Calculations on F12 Fe1 H3 K4 Na2 in P2 with r2SCAN+U yield an avg. spin mag. moment per Fe (own + induced) of 5 μ_B. With r2SCAN+U, we obtain for KBaCrO4 in Pnma an avg. spin mag. moment per Cr (own + induced) of 1 μ_B. Calculations on Li1 Mn1 O4 V1 in Cmcm with r2SCAN+U yield an avg. spin mag. moment per Mn (own + induced) of 5 μ_B. Calculations on Ni1 Rb1 Rh1 S3 in P21/m with r²SCAN (remark: With all its spins parallel, the crystal lies 48 meV per spin above this order in r2SCAN, which is far less than in the model. So its spins don't follow the model, and none of these values can be relied on) yield an avg. spin mag. moment per Ni (own + induced) of 1.26 μ_B.